SiSn (R3m), neutral silicon monovacancy (VSi) (next to 1 Si and 3 Sn), 32-atom supercell, Si-rich conditions by PW91 (remark: doubtful: it includes the strain energy of another functional's geometry) -> formation energy 1.36 eV
NaSn<sub>5</sub> (P-42<sub>1</sub>m), indium on the sodium site (InNa), 1 of 4 replaced by DFT (r2SCAN) -> mean distance from the doped site to its 12 nearest neighbours 3.597 Å, change in volume per atom 0.728 %
Bi<sub>4</sub>Sb<sub>2</sub>Te<sub>2</sub>S<sub>7</sub>, 2D sheet by PET-OMAD-S (machine-learned potential) -> energy of mixing from Bi4Sb2Te9 and Bi4Sb2S9 as such sheets 47.47 meV/atom
B1 lead telluride, (001) surface plane, film 9.7 angstroms in thickness by HSEsol -> calculated band gap 1.17 eV [measured: bulk PbTe (rock salt, Fm-3m): band gap 0.31 eV (300 K)]
AgO (P42/mmc), (101) surface, 8.3 Å film by r²SCAN+D3(BJ) -> density of states within about 0.2 eV of the Fermi level 0.560 states/eV per atom
PdRu (C2/m) by DFT (PBEsol) -> volume 13.9 Å³/atom
NiZnInSb (P3m1) by DFT (PBE) -> lowest optical phonon at the zone centre (negative if imaginary) 109.0 cm⁻¹
NiCu<sub>2</sub> (Immm), (010) surface plane, film 3.6 angstroms in thickness by PET-OMat-S (machine-learned potential) -> surface energy 1.86 J/m2
HfSnO<sub>4</sub> (Cmmm), neutral tin monovacancy (VSn), 24-atom supercell at +3% (001) epitaxial strain ({001} in tetragonal indexing), pure-element chemical potentials by DFT (PBE) (remark: doubtful: it includes the strain energy of another functional's geometry) -> formation energy 10.79 eV
WMo3 (Cmmm), (010) surface, 8.9 Å film by DFT (PBE) -> work function 4.67 eV
hexagonal rhenium diboride by DFT (PBE) -> density of states within about 0.4 eV of the Fermi level 0.226 states/eV per atom
Mn<sub>2</sub>NiAuSb<sub>2</sub> (R3m) by DFT (PBEsol) -> formation energy -0.01 eV/atom